Computed values

formula, system, method, remark, result
amorphous In-Ga-Zn-O (In:Ga:Zn = 1:1:2), "O atom (bonded to 2 In, 1 Ga and 1 Zn; 3.09 Å from the defect) at an O vacancy holding two H (charge 0; as two H on metals; the missing O was bonded to 2 In and 2 Zn; nearest metals Zn at 2.1 Å, Zn at 2.2 Å, In at 2.2 Å, In at 2.5 Å and Zn at 3.5 Å)", r2SCAN, such values missed their lab check; a learned potential made the glass, ¹⁷O quadrupolar coupling constant C_Q 3.56 MHz; electric-field-gradient (EFG) asymmetry η 0.14
amorphous In-Ga-Zn-O (In:Ga:Zn = 2:2:1), "O atom (bonded to 2 In and 1 Ga at 1.84 to 2.23 Å), defect-free, melt-quenched sample 8", r2SCAN, such values missed their lab check; a learned potential made the glass, ¹⁷O quadrupolar coupling constant C_Q 3.09 MHz; electric-field-gradient (EFG) asymmetry η 0.73
amorphous InGaZnO4, "O atom (bonded to 2 In and 1 Ga; to 1 In, 1 Ga and 1 Zn without the defect; 2.58 Å from the defect) at interstitial H (charge -1; as H on metal; nearest metals In at 1.9 Å, Ga at 2.0 Å, Zn at 2.6 Å, Ga at 3.1 Å and Zn at 3.4 Å)", HSE06 on r²SCAN geometries, such values missed their lab check; a learned potential made the glass; usually not the lowest form at this charge, ¹⁷O quadrupolar coupling constant C_Q 5.10 MHz
amorphous In-Ga-Zn oxide (In:Ga:Zn = 5:1:6), "O atom (bonded to 2 In and 1 Zn; 2.49 Å from the defect) at an O vacancy holding one H (charge +1; as H on metal; the missing O was bonded to 3 In; nearest metals In at 2.1 Å, In at 2.3 Å, In at 2.6 Å, In at 2.9 Å and In at 3.3 Å)", HSE06 on r²SCAN geometries, such values missed their lab check; a learned potential made the glass, ¹⁷O quadrupolar coupling constant C_Q -5.24 MHz